Calculated properties

Formula & Space group & Case & Functional & Remark & Result \\
\hline
CaO$_{2}$Sr (10-17) & R-3m, #166 & a half layer of Sr termination above O & r²SCAN & - & position of filled surface states above the valence band edge 0.11 eV; lowest empty surface level below the bottom of the conduction band 1.29 eV; mean in-plane tensile surface stress 0.8 N/m \\
P$_{2}$S$_{6}$Ti (100) & Fdd2, #43 & a half layer of S termination above S, P, a half layer of S and Ti, from the bulk band edges & HSE & - & electron affinity 4.26 eV \\
BN & - & P migration by the interstitial mechanism, zinc-blende, charge -1 & HSE & The r2SCAN search in the smaller supercell gave a path whose top lies 0.3 eV above this path's highest saddle in that same cell; this method missed its lab check & ΔE$_{m}$ for three-dimensional migration 5.73 eV \\
Cu$_{2}$InZr$_{2}$ & P4$_{2}$/mnm, #136 & V$_\text{Cu}^{×}$ defect, Cu-rich & r²SCAN & - & formation energy without structural relaxation 1.46 eV; net moment change 0.4 μB \\